DFT results

r2SCAN-D4/SMD//B3LYP-D4 predicts that the aqueous cleavage of the Si-O bond of Si(C3H7)(OH)2-OSiH3 (a cluster model of a low-k film or a silane's monolayer) by water (microsolvated by 3 additional waters, in pure water, associative channel) (remark: this method missed its lab check) has a ΔG‡ at 25 °C (maximum rise in G from the reactants or any prior minimum) of 99.8 kJ mol⁻¹ and a log10 of the reaction rate per bond in 1/s from the Eyring equation for pure water at 25 °C of -4.7.